DFT results

- coesite (SiO₂), T/K = 300: DFT-r2SCAN 50% quantile of the κL-weighted phonon frequency distribution for a 100 nm grain size 123 1/cm, 90% quantile of the κL-weighted phonon frequency distribution for a 100 nm grain size 404 1/cm
- BiNi2ScO6 [R3], at 300 K: r2SCAN+U 50% quantile of the κL-weighted phonon frequency distribution for a 100 nm grain size 79 1/cm, 90% quantile of the κL-weighted phonon frequency distribution for a 100 nm grain size 208 1/cm
- Zr₆FeCl₁₄ [Cmce], T/K = 600: r2SCAN+rVV10 50% quantile of the κL-weighted phonon frequency distribution for a 100 nm grain size 28 1/cm, 90% quantile of the κL-weighted phonon frequency distribution for a 100 nm grain size 140 1/cm
- AlNiS₂ [I2₁2₁2₁], T/K = 600: DFT-r2SCAN 50% quantile of the κL-weighted phonon frequency distribution for a 100 nm grain size 55 1/cm, 90% quantile of the κL-weighted phonon frequency distribution for a 100 nm grain size 141 1/cm
- dolomite CaMg(CO3)2 [R-3], at 300 K: DFT-r2SCAN 50% quantile of the κL-weighted phonon frequency distribution for a 100 nm grain size 112 1/cm, 90% quantile of the κL-weighted phonon frequency distribution for a 100 nm grain size 235 1/cm
- CoAsS [Pmn2₁], T/K = 600: DFT-r2SCAN 50% quantile of the κL-weighted phonon frequency distribution for a 100 nm grain size 128 1/cm, 90% quantile of the κL-weighted phonon frequency distribution for a 100 nm grain size 249 1/cm
- V₂ZnO₆ [P1̄], T/K = 600: DFT-r2SCAN 50% quantile of the κL-weighted phonon frequency distribution for a 100 nm grain size 72 1/cm, 90% quantile of the κL-weighted phonon frequency distribution for a 100 nm grain size 617 1/cm
- NiS₂O₆F₂ [P3̄], T/K = 300: r2SCAN+U+rVV10 50% quantile of the κL-weighted phonon frequency distribution for a 100 nm grain size 66 1/cm, 90% quantile of the κL-weighted phonon frequency distribution for a 100 nm grain size 209 1/cm
- NiRb₂F₄ [I4/mmm], T/K = 300: r2SCAN+U 50% quantile of the κL-weighted phonon frequency distribution for a 100 nm grain size 58 1/cm, 90% quantile of the κL-weighted phonon frequency distribution for a 100 nm grain size 237 1/cm
- VBi₄Te₇ [P3̄m1], T/K = 300: r2SCAN+rVV10 50% quantile of the κL-weighted phonon frequency distribution for a 100 nm grain size 34 1/cm, 90% quantile of the κL-weighted phonon frequency distribution for a 100 nm grain size 93 1/cm
- ZnMg₃Te₄ [P4̄3m], T/K = 300: r2SCAN+rVV10 50% quantile of the κL-weighted phonon frequency distribution for a 100 nm grain size 50 1/cm, 90% quantile of the κL-weighted phonon frequency distribution for a 100 nm grain size 91 1/cm
- Ti₄CaO₉ [P4/n], T/K = 600: DFT-r2SCAN 50% quantile of the κL-weighted phonon frequency distribution for a 100 nm grain size 92 1/cm, 90% quantile of the κL-weighted phonon frequency distribution for a 100 nm grain size 591 1/cm
- Fe₂Sr₃O₄Cl₂ [I4/mmm], T/K = 600: r2SCAN+U 50% quantile of the κL-weighted phonon frequency distribution for a 100 nm grain size 98 1/cm, 90% quantile of the κL-weighted phonon frequency distribution for a 100 nm grain size 383 1/cm
- VPt [P4/mmm], at 600 K: DFT-r2SCAN 50% quantile of the κL-weighted phonon frequency distribution for a 100 nm grain size 112 1/cm, 90% quantile of the κL-weighted phonon frequency distribution for a 100 nm grain size 198 1/cm
- SrRuSbO6 [P312], at 300 K: DFT-r2SCAN 50% quantile of the κL-weighted phonon frequency distribution for a 100 nm grain size 82 1/cm, 90% quantile of the κL-weighted phonon frequency distribution for a 100 nm grain size 249 1/cm
- MgMn₂P₂O₈ [P1̄], T/K = 300: r2SCAN+U 50% quantile of the κL-weighted phonon frequency distribution for a 100 nm grain size 81 1/cm, 90% quantile of the κL-weighted phonon frequency distribution for a 100 nm grain size 221 1/cm
- Nb₂CrBa₃O₉ [P3̄m1], T/K = 600: r2SCAN+U 50% quantile of the κL-weighted phonon frequency distribution for a 100 nm grain size 87 1/cm, 90% quantile of the κL-weighted phonon frequency distribution for a 100 nm grain size 357 1/cm
- Al₂YN₃ [Cmc2₁], T/K = 600: DFT-r2SCAN 50% quantile of the κL-weighted phonon frequency distribution for a 100 nm grain size 111 1/cm, 90% quantile of the κL-weighted phonon frequency distribution for a 100 nm grain size 477 1/cm
- Al₂Ga₄O₉ [P3̄c1], T/K = 600: DFT-r2SCAN 50% quantile of the κL-weighted phonon frequency distribution for a 100 nm grain size 98 1/cm, 90% quantile of the κL-weighted phonon frequency distribution for a 100 nm grain size 250 1/cm
- Re₃Ba₅O₁₅Cl [P6₃cm], T/K = 300: DFT-r2SCAN 50% quantile of the κL-weighted phonon frequency distribution for a 100 nm grain size 34 1/cm, 90% quantile of the κL-weighted phonon frequency distribution for a 100 nm grain size 371 1/cm
- Pb₄AgO₄Cl [P4/n], T/K = 300: r2SCAN+rVV10 50% quantile of the κL-weighted phonon frequency distribution for a 100 nm grain size 25 1/cm, 90% quantile of the κL-weighted phonon frequency distribution for a 100 nm grain size 74 1/cm
- Cr₂HgS₄ [Fd3̄m], T/K = 600: DFT-r2SCAN 50% quantile of the κL-weighted phonon frequency distribution for a 100 nm grain size 134 1/cm, 90% quantile of the κL-weighted phonon frequency distribution for a 100 nm grain size 212 1/cm
- NaBa2AgO4 [P4/mmm], at 600 K: DFT-r2SCAN 50% quantile of the κL-weighted phonon frequency distribution for a 100 nm grain size 76 1/cm, 90% quantile of the κL-weighted phonon frequency distribution for a 100 nm grain size 296 1/cm
- VAlO₃ [P2₁/m], T/K = 600: r2SCAN+U 50% quantile of the κL-weighted phonon frequency distribution for a 100 nm grain size 147 1/cm, 90% quantile of the κL-weighted phonon frequency distribution for a 100 nm grain size 379 1/cm